Simulation summary

a-In-Ga-O (cation ratio In:Ga = 3:1), O atom (of a hydroxyl; neighbours Ga at 2.08 Å (which has 6 O), In at 2.14 Å (5 O), Ga at 2.16 Å (5 O); H at 0.992 Å; 0.99 Å from the defect) at interstitial H (charge +1; as a hydroxyl; nearest metals In at 2.6 Å, Ga at 2.6 Å, Ga at 2.7 Å, In at 2.9 Å and In at 2.9 Å) / DFT (r2SCAN) (remark: not checked against measurements; a learned potential made the glass; without the cell's charged background, about 0.2 eV higher per unit of positive charge; with the core hole its sign may differ) / initial-state oxygen 1s core-electron binding energy minus its mean value in the film without defects: 1.05 eV / O 1s BE shift (initial state only, same atom, defective minus pristine): 1.60 eV
amorphous In-Ga-Zn oxide (In:Ga:Zn = 2:1:1), Ga atom (neighbours O at 1.82, 1.84 and 1.90 Å; H at 1.60 Å; nearest metal Ga at 3.06 Å; 1.6 Å from the defect) at an O vacancy holding one H (charge -1; as H on metal; the missing O was bonded to 2 In and 1 Ga; nearest metals In at 2.0 Å, In at 2.1 Å, Ga at 2.1 Å, Zn at 2.7 Å and Zn at 3.2 Å) / LAK on r2SCAN geometries (remark: such values missed their lab check; a learned potential made the glass; it may ionize in a larger cell; metals trap two of the electrons, and in HSE06 such forms are almost never as stable as charge +1) / ⁷¹Ga quadrupolar coupling constant C_Q: -16.1 MHz / EFG tensor asymmetry: 0.82
bare tetragonal SrTiO3(001), SrO-ended, ordered monolayer of the phosphonic acid C12H27O3P (R-PO(OH)2 → RPO3H* + H*, R = dodecyl, H* on a surface anion), 3.3 molecules per nm², 1 per cell / rev-vdW-DF2 (remark: this kind of calculation missed its lab check; protons moved, so the layer isn't quite the equation's product; includes a rearrangement of the surface) / coating thickness t (highest atom of the surface before coating to highest atom of the monolayer, H ignored): 11.9 angstrom
ZB InP, Au dopant on an In site, charge +1, spin 3/2, about Td symmetry, nucleus: P with 1 Au at 2.45 Å and 3 In at 2.58 Å, 2.45 Å from the atom with the most spin, mean of 4 alike / r2SCAN on HSE06 geometries (remark: the ground state is unsure; the isotropic part lacks core polarization) / isotropic ³¹P hyperfine coupling constant: 68.3 MHz / b(³¹P) (A∥ = a + 2b): 23.4 MHz
BN in F-43m, No. 216, Fe dopant on a B site, charge state -2, 3 unpaired electrons, free-carrier scattering neglected / HSE06 (partly with r2SCAN force constants) + T-matrix and Boltzmann transport (remark: the same calculation in r2SCAN missed its lab check on dopants that give free carriers; the defect's scattering is probably a little low; leaves out scattering by the defect's spin or reorientation; from a small supercell, whose images affect the defect strongly) / defect concentration for a 10% reduction in lattice thermal conductivity at 300 K: 3e+18 cm^-3 / defect concentration for a 50% reduction in lattice thermal conductivity at 300 K: 5.2e+19 cm^-3
short-circuited CoSi<sub>2</sub>(111)/wz-Al<sub>0.67</sub>Sc<sub>0.33</sub>N(0001)/CoSi<sub>2</sub>(111) heterostructure with each electrode terminated by its Si plane, 8 cation planes thick, ordered alloy with zigzag chains of the rarer cation, fluorite-type CoSi2 strained to fit the film, abrupt single-domain model, polarized from bottom to top, with one N vacancy in the outermost layer at the top interface, one per 83 Å², neutral cell, planes counted from the interface that the polarization points away from / r2SCAN+rVV10 (remark: not checked against measurements; an electrode reconstructed) / DOS(E<sub>F</sub>) of cation plane 1: 0.013 per eV per cation / DOS(E<sub>F</sub>) of cation plane 2: 0.0012 per eV per cation / DOS(E<sub>F</sub>) of cation plane 3: 0.00016 per eV per cation / DOS(E<sub>F</sub>) of cation plane 4: 6.1e-05 per eV per cation / DOS(E<sub>F</sub>) of cation plane 5: 0.00030 per eV per cation / DOS(E<sub>F</sub>) of cation plane 6: 0.0012 per eV per cation
a-In-Ga-O (cation ratio In:Ga = 1:1), O atom (bonded to 1 In and 2 Ga; 3.56 Å from the defect) at interstitial H (charge +1; as a hydroxyl; nearest metals Ga at 2.4 Å, Ga at 2.4 Å, In at 2.8 Å, In at 2.9 Å and Ga at 3.0 Å) / HSE06 on r2SCAN geometries (remark: such values missed their lab check; a learned potential made the glass; includes a lasting rearrangement of the glass) / NQCC C_Q for ¹⁷O: 5.84 MHz
zircon (ZrSiO<sub>4</sub>), N dopant on an O site, net spin moment: 1 μB for charge 0, 0 μB for charge -1 / DD-r2SCAN + one-dimensional multiphonon theory with HSE06 coupling (remark: other routes probably dominate; such values missed their lab check badly, and real capture can be far faster) / direct non-radiative multiphonon capture cross-section for holes at 300 K, defect initially in charge state -1: 1.1e-19 cm²
Si(100)-(2×1), with one H on each dimer atom, V atom (in C6H18N3V; bonded to 3 N, and to Si of the surface) of the adsorbed product of the step Si-H* + V(NMe2)4 → Si-V(NMe2)3* + HNMe2, coverage 0.85 per nm² / PBEsol ΔSCF on r2SCAN+rVV10 geometries (remark: its lab check passed, but had no case like this; its calibration, in a metal, may not carry over; the product may have lower forms; about the mean of a spin-split line; less sure for a transition metal in a compound) / V 2p3/2 core-level binding energy (CLBE, from the surface's pre-adsorption vacuum level, aligned to one measured peak): 518.27 eV
wurtzite GaN in P63mc, Mn on Ga's site next to Zn on Ga's site, charge +1, spin 1, about Cs symmetry, nucleus: Mn with 4 N at 1.75 to 1.83 Å, part of the defect and with the most spin / hybrid DFT (HSE06) (remark: not checked against measurements) / nuclear quadrupole coupling constant of ⁵⁵Mn: 9.66 MHz / asymmetry parameter of the electric-field-gradient (EFG) tensor: 0.51
V<sub>2</sub>AlC in P6<sub>3</sub>/mmc, No. 194, vacancy-mediated Ti diffusion, replacing aluminum, with an aluminum-site vacancy as its partner / PBEsol on r2SCAN geometries (remark: not checked against measurements) / solute–vacancy binding energy (positive = attractive): -0.02 eV
the reaction Mo(PhEt)2* → Mo(PhEt)* + PhEt* on Mo(321) precovered with 0.6 PhEt per nm², 1.67 nm² cell, PhEt: ethylbenzene / harmonic transition-state theory on optB88-vdW//rev-vdW-DF2 (remark: the same calculation in rev-vdW-DF2 missed its lab check on clean surfaces' barriers; an adsorbate's ring lies on the surface, and has nearly left its metal; may be too fast, as any rise to the separated fragments isn't counted) / log10 of the rate constant of the forward reaction in s⁻¹ at 200 °C: 9.4 / log10 of the rate constant of the forward reaction in s⁻¹ at 300 °C: 10.1 / log10 of the rate constant of the forward reaction in s⁻¹ at 400 °C: 10.5
InSb (F-43m) with Mg on 3.12% of the In sites (4.5×10²⁰ cm⁻³), periodic array of neutral dopants, at the undoped r2SCAN+rVV10 lattice, no spin-orbit coupling / HSE06 on r2SCAN geometries (remark: not checked against measurements) / free-hole density normalized to the dopant density (p/N<sub>dop</sub>): 1 / computed host E<sub>g</sub> without dopants: 0.317 eV
H-capped (001) face of germanium with 2×1 periodicity, band of the antisymmetric Ge-H stretch of GeH2 bonded to two Ge (2 modes per cell) at the reacting site before the step H* + H* → H2(g) (with both atoms from the first of two neighbouring top atoms that aren't dimerised (GeH-H and GeH-H); each site atom also has an outer H), 2.6 nm² per periodic cell / rev-vdW-DF2 (remark: not checked against measurements) / out-of-plane IR intensity per cell: 13 km/mol
the sublimation 1/2 Al2(C9H14N2)2(Me)2(s) → AlC10H17N2(g) (C9H14N2 has SMILES CC(C)(C)[N-]Cc1ccc[n-]1), molecular crystal, space group C2/c, 4 formula units per primitive cell / r2SCAN+rVV10//rev-vdW-DF2 (remark: the same calculation in rev-vdW-DF2 missed its lab check on differences between like compounds) / static sublimation energy without vibrational contributions: 205.0 kJ/mol / sublimation enthalpy at 298 K from the static energy with a −2RT correction: 200.0 kJ/mol
H diffusion along the coincidence interface of Ru(0001) with O-terminated α-quartz SiO2(0001), matched at 13:4 surface cells, rotated by 13.9°, SiO2 strained by -0.9% and -0.9% / DFT (r2SCAN) (remark: this method missed its lab check; an idealized interface; metastable, as the host can rebuild around the defect; some host atoms leave their sites in the lowest form) / relative stability of the H interstitial (energy above the lowest-energy H state there): 0.00 eV